Cs2PdH2 (space group I4/mmm), Ba substituting for Cs, 1 in 10 | optB88-vdW (remark: doubtful: it includes the strain energy of another functional's geometry) | substitution energy E_sub -0.30 eV
EuIrAl4Si2 (space group P4/mmm), Rh incorporated on the Ir sublattice, 1 in every 4 substituted | MACE-MPA-0 (machine-learned potential) | substitution energy E_sub 0.15 eV
Nb3Al2C (space group P4_132), O incorporated on the C sublattice, 1 in every 4 substituted | r²SCAN | substitution energy E_sub -2.77 eV
Hf4IrPd (space group P4/mcc), Pt incorporated on the Pd sublattice, 1 in every 4 substituted | PET-OMat-S (machine-learned potential) | substitution energy E_sub -0.94 eV